Compound	Space group	System	Theory	N(E) within ~0.2 eV of EF [states/eV per atom]
C15 HfW2	Fd-3m	-	vdW-DF-cx	0.444
NbWS₂Se₂	P-6m2, hexagonal	biaxially strained by +1% in the (0001) plane	rev-vdW-DF2	0.457